Simulation summary

compound, space group, functional, result
Zr4NbFe5, "P4/mmm, no. 123", DFT (r2SCAN), partial DOS of Zr 4d states at EF per eV and Zr atom 0.37; partial DOS of Nb 4d states at EF per eV and Nb atom 0.76; partial DOS of Fe 3d states at EF per eV and Fe atom 0.41
AgGaMo2O8, P-3m1, r2SCAN shifted to the HSE06 gap, optical absorption edge at 1 μm⁻¹ (direct transitions only) 4.69 eV; computed absorption onset relative to the band gap 0.08 eV; optical absorption edge at 10 μm⁻¹ (direct transitions only) 4.88 eV; α at 589 nm (direct transitions only) 0.00 per μm; ideal solar conversion efficiency of a 0.5 micron thick PV cell without phonon-assisted absorption 0.0 %